Calculated properties

optB86b-vdW on r²SCAN geometries predicts that diffusion of interstitial In in orthorhombic titanium disilicide (TiSi₂) (Fddd) (c > b > a) (remark: not checked against measurements) has a migration barrier (along [10-1]) of 1.51 eV, a migration barrier (in all three dimensions) of 1.55 eV and a solution energy at the highest saddle (against bulk In) of 5.35 eV.

PBE0-D3(BJ) predicts that the gas-phase reaction AsH2(iBu) → AsH3 + Me2C=CH2 (remark: not checked against measurements) has an activation enthalpy at 298 K (one step) of 248.3 kJ/mol and an activation entropy at 298 K and 1 bar (one step) of 0 J/(mol K).

r²SCAN+rVV10 gives the reaction Ge2H6 → GeH3* + GeH3* on clean p(2×2)-reconstructed Ge(100) surface with asymmetric dimers (surface cell area 1.28 nm²) (remark: this method missed its lab check on barriers; a lower path may exist) an activation barrier (from the adsorbed state) of 0.92 eV and a transition-state energy (relative to the separated reactants) of 0.30 eV.

ωB97M-V/SMD//B3LYP-D4 gives the aqueous cleavage of the Si-Si bond of SiH2-SiH2 in the ring SiH2(SiH2)3 (a cluster model of amorphous silicon) by HF (3 additional explicit water molecules, 1 M etchant, associative mechanism) (remark: this method missed its lab check) an electronic energy of the reactant complex relative to the separated reactants of -21.8 kJ/mol, an electronic energy of the first transition state relative to the separated reactants (Si-F forms and 2 H transfers) of 20.2 kJ/mol, an electronic energy of the first intermediate relative to the separated reactants (adduct) of 19.2 kJ/mol, an electronic energy of the second transition state relative to the separated reactants (Si-Si breaks) of 22.5 kJ/mol, an electronic energy of the second intermediate relative to the separated reactants (with the bond broken and a new group on the center) of 13.5 kJ/mol and an electronic energy of the third transition state relative to the separated reactants (2 H transfers) of 13.1 kJ/mol.

optB88-vdW//r²SCAN+rVV10 gives the reaction Ru(EtCp)2 → C14H17Ru* + H* (by C-H scission; Ru(EtCp)2 = bis(ethylcyclopentadienyl)ruthenium) at a full inhibitor layer of 3-hexyne (bound by hexyne → C6H9* + ½ H2; 3.4 per nm²), less one molecule per cell, on clean (0001) facet of Co (surface cell area 1.47 nm²) (remark: not checked against measurements) a transition-state energy (relative to the separated reactants) of 0.03 eV, an activation barrier (from the adsorbed state) of 1.03 eV, a shift of the transition-state energy by the inhibitor (inhibited less uninhibited surface, each at its best site) of 0.48 eV and a reaction energy (from the separated reactants to the adsorbed products) of -0.36 eV.

ωB97M-V/SMD//B3LYP-D4 with no outer waters gives [CeF₂(H₂O)₆]2+ (solvent: water) (spin singlet, dodecahedral coordination) a Wiberg bond order from Ce to F of 1.02, a lowest Wiberg bond order from Ce to water of 0.35 and a highest Wiberg bond order from Ce to water of 0.38.

r²SCAN ΔSCF on r²SCAN+rVV10 geometries gives a surface Ru atom (bonded to 9 Ru, and to 2 C and Ru of the adsorbate; 0.2 Å above the adsorbate-free surface's top heavy atom) beside reacted RuCp2 (split into C10H9Ru (on Ru) and H (on Ru)) on uncovered (0001) face of ruthenium (surface coverage 0.99 nm⁻²) (remark: its lab check passed, but had no case like this; other products may be lower) a core-level Ru 3d5/2 binding energy (from the Fermi level, calibrated to one measured line) of 279.92 eV, a core-level Ru 3d5/2 binding-energy shift (relative to the substrate's own line) of -0.07 eV, an initial-state part of the Ru 3d5/2 shift (relative to the substrate's own line) of -0.10 eV and a final-state (screening) part of the Ru 3d5/2 shift (relative to the substrate's own line) of 0.03 eV.

rev-vdW-DF2 predicts that B_W in W(110) (site depth 4.4 Å) (relaxed B position: off-site) (remark: this method missed its lab check on pure metals) has a substitution energy (B taken from gaseous BH3 minus 3/2 H2, W returned to solid W) of 1.47 eV.

r²SCAN ΔSCF on r²SCAN+rVV10 geometries predicts that a Hf atom (in Cl2Hf; bonded to 2 Cl, and to 2 O of the surface) of the adsorbed product of the step O-H* + O-HfCl3* → (O)2HfCl2* + HCl (earlier: HfCl4 binds at O-H and loses Cl as HCl) on a-InGaZnO₄ with OH coverage of 6.9 nm⁻² (surface coverage 0.86 nm⁻²) (remark: not checked against measurements; one small patch, and a learned potential made the glass; the surface is metastable, as it has a lower form; the product may have lower forms; less sure for a transition metal in a compound) has a core-level Hf 4f7/2 binding-energy shift (relative to Hf bonded to 4 Cl in gaseous HfCl4) of -3.39 eV, an initial-state part of the Hf 4f7/2 shift (relative to Hf bonded to 4 Cl in gaseous HfCl4) of -2.49 eV and a final-state (screening) part of the Hf 4f7/2 shift (relative to Hf bonded to 4 Cl in gaseous HfCl4) of -0.90 eV.

r²SCAN predicts that one H atom captured in an O vacancy in a-InGaZnO_x (In:Ga:Zn = 2:1:3) (averaged over sites) (remark: a learned potential made the glass; not checked against measurements; leaves out levels buried in the valence band, so may be too shallow; some of its traps are shallow in r2SCAN, and may ionise in a larger cell) has a filled Kohn-Sham defect level relative to the conduction band minimum (charge -1) of -0.07 eV.

r²SCAN gives substitutional Os on the Hf site in m-hafnium(IV) oxide (μ_tot(q = +2) = 2 μB, μ_tot(q = +1) = 3 μB) (remark: this method missed its lab check) a transition level above valence band (+2/+1) of 0.87 eV and a transition level below conduction band (+2/+1) of 3.72 eV.

B3LYP-D4/C-PCM with no outer waters predicts that [Ga(CHO₂)(H₂O)₅]2+ (solvent: water) (octahedral, singlet, ligand bound by 1 carboxyl O; ligand, in any protonation state: formate) has a bond length from Ga to the ligand's carboxyl O of 1.939 Å, a shortest bond length from Ga to water of 1.987 Å and a longest bond length from Ga to water of 2.028 Å.

ωB97M-V//ωB97X-D3(BJ) gives gaseous InF3(C2H4) (name: (ethylene)trifluoroindium) a C 2p share of the extra electron's orbital in the relaxed anion of 79 %, a In 5s share of the extra electron's orbital in the relaxed anion of 8 %, a F 2p share of the extra electron's orbital in the relaxed anion of 5 % and a root-mean-square radius of the extra electron's orbital in the relaxed anion of 1.8 Å.

rev-vdW-DF2 gives MoBr₃ on Mo(111) (remark: this method missed its lab check; some starts fell apart, so it may be short-lived) an adsorption energy (negative if bound) of -7.55 eV and a formation energy (against Mo(s), HBr(g) and H2(g)) of -6.67 eV.

r²SCAN+rVV10 predicts that the removal of one surface atom as NiCl2(g) on Cl-adsorbed NiSi(010) (3.5 atoms/nm² on the bare surface, Pnma setting with b shortest) (1.13 nm² supercell) (remark: not checked against measurements; an upper bound; the starting surface has a lower form) has a removal energy (at the easiest site found, with any ligands taken from the surface) of 4.88 eV.

scalar-relativistic ωB97M-V predicts that the isolated neutral Ne–Mn diatomic system (lowest state found, head-on (180° c.m. scattering), c.m. energies) (remark: not checked against measurements) has a distance of closest approach (at 1000 eV) of 0.4032 Å and a distance of closest approach (at 3000 eV) of 0.2541 Å.

RPBE//rev-vdW-DF2 predicts that the (2 0 1) face of orthorhombic platinum monosilicide (PtSi) (Pnma) (outer planes as cut: Si/Pt/PtSi/PtSi at depths of 0.0/0.3/0.6/1.7 Å, axes: 5.7 × 3.6 × 6.0 Å) (remark: not checked against measurements) has a work function of 4.80 eV. When PtSi (Pnma) is measured, the work function is 5.4 eV (approximate mid-value of reported values).

HSE06 gives an unsaturated bond on Si coordinated by two Si atoms and one Ge atom close to where nitrided SiO₂ meets the (110) surface of Si₀.₇₅Ge₀.₂₅ strained to fit Si (depth in Si₀.₇₅Ge₀.₂₅ = 0.7 Å, relative to interface 1) (remark: one site in one model) a net spin moment (charge state +1) of 0.00 μB, a length of the Si atom's shortest bond, to Si (charge state +1) of 2.312 Å and an intrinsic atomic orbital (IAO) charge of the Si atom (charge state +1) of 0.14 e.

HSE06 on r²SCAN geometries gives an O atom (neighbours Ga at 1.84 Å (which has 4 O), Ga at 1.86 Å (4 O), In at 2.13 Å (5 O); 5.37 Å from the defect) at an O vacancy holding one H (charge 0; as H on metal; the missing O was bonded to 3 Ga; nearest metals Ga at 1.7 Å, Ga at 1.8 Å, Ga at 2.2 Å, Ga at 3.4 Å and Ga at 3.5 Å) in amorphous In-Ga oxide (In:Ga = 1:5) (remark: not checked against measurements; a learned potential made the glass; it may ionize in a larger cell; this form is never the stable one in HSE06) an isotropic ¹⁷O hyperfine coupling of -130 MHz, a principal ¹⁷O hyperfine value (smallest in size) of -121 MHz, a principal ¹⁷O hyperfine value (middle in size) of -121 MHz and a principal ¹⁷O hyperfine value (largest in size) of -149 MHz.

optB88-vdW//r²SCAN+rVV10 predicts that the reaction pyridine → C5H4N* + H* (by C-H scission) on disordered RuO₂ adlayer on Ru(0001) with surface OH coverage of 3.8 per nm² (model of native RuOx on Ru) (surface cell area 1.57 nm²) (remark: r2SCAN+rVV10 missed its lab check on barriers; includes a rearrangement of the surface; its electronic state is in doubt; one patch of a glass that a learned potential made) has an activation barrier (from the adsorbed state) of 1.55 eV.

LAK ΔSCF on r²SCAN geometries gives an O atom (neighbours Ga at 1.81 Å (which has 4 O), Zn at 1.93 Å (4 O), In at 2.09 Å (5 O)) in a-InGaZnO (In:Ga:Zn = 1:3:2) (defect-free, melt-quenched sample 4) (remark: not checked against measurements; a learned potential made the glass) a core-level O 1s binding-energy shift (relative to its element's mean in the defect-free film) of -0.23 eV.

r²SCAN + T-matrix and Boltzmann transport predicts that substitutional C on the Be site in α-beryllium monoxide (q = +2, w/o free-carrier scattering, directional avg.) (remark: this method missed its lab check on dopants that give free carriers; the defect's scattering is probably a little low) has a lattice thermal conductivity at 300 K (1e17 defects/cm³) of 353 W/(m K), a lattice thermal conductivity at 300 K (1e18 defects/cm³) of 347 W/(m K), a lattice thermal conductivity at 300 K (1e19 defects/cm³) of 304 W/(m K), a lattice thermal conductivity at 300 K (1e20 defects/cm³) of 176 W/(m K) and a lattice thermal conductivity at 300 K (1e21 defects/cm³) of 85.9 W/(m K).

r²SCAN predicts that a vacancy of C next to interstitial H in 4H-SiC (P63mc) (4H polytype, charge 0, Cs symmetry, local vibrational mode: the highest of 2, mainly a stretch of Si-H) has a share of the mode's kinetic energy (on the defect's H) of 0.95, a share of the mode's kinetic energy (on a Si 1.59 Å from the defect's H) of 0.02 and an angle of the motion from the c axis (for the defect's H) of 10 degrees.

PBE0-D3(BJ)//ωB97X-D3(BJ) gives gaseous AlH(NCO) (name: hydrido(isocyanato)aluminium) (remark: not checked against measurements) a vertical ionization energy of 8.25 eV, an adiabatic ionization energy of 7.40 eV, a vertical electron affinity of 1.11 eV, an adiabatic electron affinity of 1.53 eV and an anion vertical detachment energy of 1.89 eV.